compound & symmetry & functional & result \\
\hline
Al2S3 & R-3c & r2SCAN & mean Al Bader volume 4.7 Å³; mean S Bader volume 25.6 Å³ \\
Au4CaInY2 & R-3m, rhombohedral & r2SCAN & mean Ca Bader volume 12.6 Å³; mean Y Bader volume 15.2 Å³; mean Au Bader volume 28.0 Å³; mean In Bader volume 21.0 Å³ \\
Cu2InSc2 & P4/mbm, tetragonal & r2SCAN & mean Sc Bader volume 11.6 Å³; mean Cu Bader volume 20.1 Å³; mean In Bader volume 26.1 Å³ \\
Ca4Mn3TiO10 & P1 & r2SCAN+U & mean Ca Bader volume 12.2 Å³; mean Mn Bader volume 9.9 Å³; mean Ti Bader volume 8.4 Å³; mean O Bader volume 14.6 Å³ \\
GeSc6Se2Te3 & C2/m, monoclinic & r2SCAN & mean Sc Bader volume 12.1 Å³; mean Ge Bader volume 31.8 Å³; mean Te Bader volume 37.2 Å³; mean Se Bader volume 30.3 Å³ \\
LiAg2PO4 & I-4 & r2SCAN & mean Li Bader volume 2.9 Å³; mean Ag Bader volume 18.6 Å³; mean P Bader volume 2.8 Å³; mean O Bader volume 13.8 Å³ \\
Co4Hf4Si7 & I4/mmm, tetragonal & r2SCAN & mean Hf Bader volume 13.4 Å³; mean Co Bader volume 12.1 Å³; mean Si Bader volume 14.6 Å³ \\
B5Pd2Pt12 & C2/m, monoclinic & r2SCAN & mean Pd Bader volume 15.2 Å³; mean Pt Bader volume 16.8 Å³; mean B Bader volume 5.7 Å³ \\
MgSn2O3 & Pnma & r2SCAN & mean Mg Bader volume 5.1 Å³; mean Sn Bader volume 21.8 Å³; mean O Bader volume 15.1 Å³ \\
CdMgSe2 & Cm, monoclinic & r2SCAN+rVV10 & mean Mg Bader volume 6.9 Å³; mean Cd Bader volume 21.8 Å³; mean Se Bader volume 40.1 Å³ \\
Ba3CrN4 & Pbca, orthorhombic & r2SCAN & mean Ba Bader volume 26.1 Å³; mean Cr Bader volume 7.7 Å³; mean N Bader volume 18.2 Å³ \\
CeP2 & P21/c & r2SCAN & mean Ce Bader volume 20.2 Å³; mean P Bader volume 22.6 Å³ \\
La2Ni3AgSb4 & P-4m2 & r2SCAN & mean La Bader volume 22.7 Å³; mean Ni Bader volume 15.7 Å³; mean Ag Bader volume 19.6 Å³; mean Sb Bader volume 25.3 Å³ \\
Ti3MoZn2 & P4/mmm & r2SCAN & mean Ti Bader volume 11.5 Å³; mean Mo Bader volume 21.2 Å³; mean Zn Bader volume 18.9 Å³ \\
CuGa & P6/mmm, hexagonal & r2SCAN & mean Cu Bader volume 13.0 Å³; mean Ga Bader volume 17.1 Å³ \\
Ag2La2Si3 & Cmcm, orthorhombic & r2SCAN & mean La Bader volume 22.3 Å³; mean Ag Bader volume 20.0 Å³; mean Si Bader volume 21.8 Å³ \\
AgPdCl6 & C2/c & r2SCAN+rVV10 & mean Ag Bader volume 16.6 Å³; mean Pd Bader volume 12.6 Å³; mean Cl Bader volume 26.8 Å³ \\
gallium oxychloride & Pmmn, orthorhombic & r2SCAN+rVV10 & mean Ga Bader volume 7.8 Å³; mean O Bader volume 12.0 Å³; mean Cl Bader volume 27.8 Å³ \\
C13H11ClO3 & P2_1, monoclinic & r2SCAN+rVV10 & mean C Bader volume 9.3 Å³; mean H Bader volume 6.2 Å³; mean O Bader volume 15.1 Å³; mean Cl Bader volume 29.6 Å³ \\
Y2Zn5Al & Cmcm & r2SCAN & mean Y Bader volume 16.7 Å³; mean Zn Bader volume 19.3 Å³; mean Al Bader volume 20.4 Å³ \\
VIr2Pt & Ama2 & r2SCAN & mean V Bader volume 8.5 Å³; mean Ir Bader volume 15.8 Å³; mean Pt Bader volume 16.0 Å³ \\
CaTiAs2 & R-3m & r2SCAN & mean Ca Bader volume 13.5 Å³; mean Ti Bader volume 10.7 Å³; mean As Bader volume 30.2 Å³ \\
Cl6K2NaSb & P2_1/c, monoclinic & r2SCAN+rVV10 & mean K Bader volume 21.2 Å³; mean Na Bader volume 9.0 Å³; mean Sb Bader volume 18.3 Å³; mean Cl Bader volume 34.2 Å³ \\
FeRh5 & C2/m, monoclinic & r2SCAN & mean Fe Bader volume 10.1 Å³; mean Rh Bader volume 14.2 Å³ \\